DFT results

At the r²SCAN+rVV10//rev-vdW-DF2 level, Al(N(CH3)2)2Cp adsorbed on Al-terminated Al3Ta(110) (remark: the same calculation in rev-vdW-DF2 missed its lab check) shows a formation energy E_f with respect to Al(N(CH3)2)2Cp(g) of -3.23 eV and a reaction energy to form it from solid aluminum and gaseous CH4, NH3 and H2 of 7.22 eV. According to rev-vdW-DF2, the Si-terminated HfSi(210) slab with CNH adsorbed (bulk axes b < c < a) (remark: this method missed its lab check) has a ΔE_form with CH4, NH3 and H2 gases as the energy reference of 1.57 eV.